Simulation summary

| formula | symmetry | case | theory | remark | result |
|---|---|---|---|---|---|
| 2H-WSe2 | P63/mmc | O on Se's site next to O on Se's site, 2H polytype, at the measured lattice, charge 0, D3h symmetry, local vibrational mode: the 3rd highest of 4, shared by the defect's O and O, 2-fold degenerate | r2SCAN | - | Δω_harm (¹⁶O → ¹⁸O at both defect O atoms) -25.6 1/cm |
| Ge-I | - | B–F complex (B_Ge–Fᵢ), at the measured lattice, charge 0, Cs symmetry, local vibrational mode: the highest of 4, mainly a stretch of F-B | r2SCAN | - | ¹¹B→¹⁰B isotope shift of the harmonic frequency for the defect's B atom 23.2 1/cm |
| α-quartz GeO2 | P3121 | Al on Ge's site next to Si on Ge's site, charge -1, C1 symmetry, local vibrational mode: the 10th highest of 11, in a phonon gap | r2SCAN | its lab check passed, but had no case like this | change in harmonic wavenumber when the defect's silicon-28 atom is replaced by silicon-30 -1.7 1/cm |
| alpha-GaN | - | F–Li complex (F_N–Li_Ga), charge 0, Cs symmetry, local vibrational mode: the 6th highest of 6, in a phonon gap | r2SCAN | its lab check passed, but had no case like this | Δω_harm (⁷Li → ⁶Li at the defect) 20.9 1/cm |